formula & system & functional & remark & mean radius R$_{1}$ of the first coordination shell of Ti [Å] & minimum nearest-neighbour distance of Ti [Å] & largest first-shell Ti–neighbor separation [Å] & distance of Ti from the ideal lattice position [Å] & total magnetic moment per dopant [μB] & average nearest-neighbor distance of the replaced atom in the undoped crystal [Å] \\
\hline
InGaZnO4 (R3m) with Ti on 25% of the Zn sites (3.1×10²¹ cm⁻³) & crystal with Ga and Zn in separate layers, periodic array of neutral dopants, at the undoped r2SCAN lattice, site symmetry 3m & DFT (r2SCAN) & not checked against measurements & 2.018 & 1.947 & 2.252 & 0.11 & 1.03 & 1.987 \\